Task: estimate the RPBE//rev-vdW-DF2 result for the surface reaction Al(CH3CH(CH2)CH3)Cl2(ads) → AlCl2(ads) + CH3CH(CH2)CH3(ads) on the Al termination of NiAl(100) (remark: this method puts whole depositions too far uphill).
Answer: reaction energy at infinite separation of the adsorbed species 0.04 eV

Q: What does rev-vdW-DF2 give for the bond scission of adsorbed BHF that gives BH* and F* on platinum (111) (remark: not checked against measurements)?
A: The reaction energy at infinite separation of the adsorbed species is 1.01 eV.

Task: estimate the RPBE//rev-vdW-DF2 result for the bond scission of adsorbed CCCH2CH2CHO that gives CCCH2CH2CO* and H* on iridium (100) (remark: not checked against measurements).
Answer: reaction energy at infinite separation of the adsorbed species -0.74 eV

Task: estimate the HSE06-D3(BJ)//r2SCAN+rVV10 result for the reaction O-H* + O-VO(OiPr)2* → (O)2VO(OiPr)* + iPrOH (later ligand exchange; following O-H* + VO(OiPr)3 → O-VO(OiPr)2* + iPrOH; the grafted V is bonded to one O of the surface) on amorphous SiO2 with 4.1 OH/nm² (cell cross-section 1.45 nm² parallel to the surface) (remark: not checked against measurements; one patch of a glass that a learned potential made).
Answer: ΔE_rxn (separated products) 1.23 eV, reaction energy with products still adsorbed 0.62 eV and energy required to desorb the gaseous product 0.61 eV

Task: estimate the r2SCAN+rVV10 result for the etch step (*Si)(*SiH)2Si• + ClF3(g) → (*Si)(*SiH)2SiF + ClF2(g) (the dangling bond taking F from ClF3) on (110) surface of silicon with every outermost atom terminated by a single hydrogen atom (computational cell spanning 1.25 nm² in the surface plane) (remark: not checked against measurements; a structure isn't fully relaxed; other bonds change too).
Answer: overall reaction energy (isolated reactants to isolated products) -3.72 eV and E_des of the gaseous product 2.55 eV

Task: estimate the r2SCAN+rVV10//rev-vdW-DF2 result for the reaction HCl* → Cl* + H* on Ru/Si-terminated CsCl-type RuSi(110) precovered with 3.1 Cl per nm² (0.97 nm² of surface per periodic cell) (remark: not checked against measurements; an adsorbed state may be short-lived).
Answer: reaction energy at infinite separation of the adsorbed species -1.09 eV

Task: estimate the optB88-vdW//rev-vdW-DF2 result for the surface reaction CH3* + O* ⟶ CH2* + OH* on the Rh(100) slab (remark: not checked against measurements).
Answer: reaction energy at infinite separation of the adsorbed species -0.14 eV

Task: estimate the RPBE//rev-vdW-DF2 result for the reaction CH3CH2OH* → CH2CH2OH* + H* on Ru(0001) precovered with 2.5 acac per nm² (1.59 nm² cell, acac: acetylacetonate) (remark: not checked against measurements).
Answer: reaction energy at infinite separation of the adsorbed species -0.01 eV